First-principles data

N2H4* → 2 NH2* on C2H5-precovered Ru(0001) (5.9 C2H5/nm²), 1.02 nm² cell | harmonic transition-state theory on RPBE//rev-vdW-DF2 (remark: any barrier to entering the layer is left out) | log10 of the reaction probability per collision from the gas (300 °C, if the layer doesn't block it): -13.4
reaction Mo(CH2CHCH2)Cp(CO)2* → MoCp(CO)2* + CH2CHCH2* on Mo(321) precovered with 10.8 H per nm², 1.67 nm² cell | harmonic transition-state theory on optB88-vdW//rev-vdW-DF2 (remark: the same calculation in rev-vdW-DF2 missed its lab check on clean surfaces' barriers; may be too fast, as any rise to the separated fragments isn't counted) | log10 of the reaction probability per collision from the gas (300 °C, if the layer doesn't block it): 0.0
dissociation of adsorbed HI into adsorbed H and I on Rh(111) with 7.0 preadsorbed Cl atoms per nm², 1.01 nm² cell | harmonic transition-state theory on r2SCAN+rVV10//rev-vdW-DF2 (remark: the same calculation in rev-vdW-DF2 missed its lab check on clean surfaces' barriers; any barrier to entering the layer is left out; the slab's lower magnetic state isn't used) | log10 of the reaction probability per collision from the gas (300 °C, if the layer doesn't block it): -0.3
reaction Ir(EtCp)(chd)* → Ir(cyclo[CH2CHCHCHCHCH])(EtCp)* + H* on Ir(100), chd: 1,3-cyclohexadiene | harmonic transition-state theory on RPBE//rev-vdW-DF2 | log10 of the reaction probability per collision from the gas (300 °C): -11.3